Simulation summary

reaction H2* → 2 H* on Ir(211) precovered with 2.2 hfac per nm², 1.82 nm² cell, hfac: hexafluoroacetylacetonate by RPBE//rev-vdW-DF2 (remark: it may split as it lands; the saddle is mainly another motion than the bond's breaking) => activation barrier from the adsorbed reactant 0.18 eV
bare MgO(100) surface, gain peak (mostly the rock of CH3 bonded to N; the higher in wavenumber of 2 such) in the infrared difference spectrum (after less before, reacting groups only, field normal to the surface, 20 cm-1 line width) of the step SiMe3(NMe2) → SiMe3* + NMe2*, A_cell = 1.4 nm² by r2SCAN+rVV10 (remark: such values missed their lab check in r2SCAN+rVV10; the product may have lower forms) => harmonic wavenumber 1228 cm-1
Ru2Al3 in I4/mmm, No. 139, Sn diffusion via vacancies, substituting for Al, as a complex with a vacant Al site by PBEsol on r2SCAN geometries (remark: not checked against measurements) => solute-vacancy binding energy (positive if they attract) 0.44 eV
hydroxylated monoclinic HfO2(-111) surface (2.3 terminal OH/nm², 2.3 bridging OH/nm²), surface Hf atom (bonded to 6 O, and to N of the adsorbate; 1.5 Å below the adsorbate-free surface's top heavy atom; one of 2 alike) beside the adsorbed product of the step O-H* + Ta(NtBu)(NEt2)3 → O-Ta(NtBu)(NEt2)2* + HNEt2, 0.76 nm⁻² coverage by HSE06 ΔSCF on r2SCAN+rVV10 geometries (remark: its lab check passed, but had no case like this; its calibration, in a metal, may not carry over; the product may have lower forms; less sure for a transition metal in a compound) => core-level Hf 4f7/2 binding energy (from the vacuum level of the adsorbate-free surface, calibrated to one measured line) 21.19 eV